{"formula": "Tb2Mg3Ni2 (010)", "sg": "Cmmm, No. 65", "xc": "PET-MAD", "adsorption energy of intact CH4 from a machine-learned potential, with geometries optimized by the same potential [eV]": -0.28, "CH4 dissociation final-state energy EFS (adjacent fragments, ML potential energies and geometries) [eV]": -0.99}